Computed values

Crystal & Symmetry & System & Theory & Result \\
\hline
hexagonal Mn6Cu5AuGa6 & P-62m & pair in the middle configuration & r²SCAN & DOS within ~0.4 eV of E_F 0.434 states/eV per atom; spin polarization near the Fermi level -52.69 %; net spin magnetic moment per cell 44.64 μ_B; largest single-site spin moment (m_max) 3.972 μ_B \\
orthorhombic ScNi3B2 & Imma & - & SOGGA11 & DOS within ~0.4 eV of E_F 0.543 states/eV per atom \\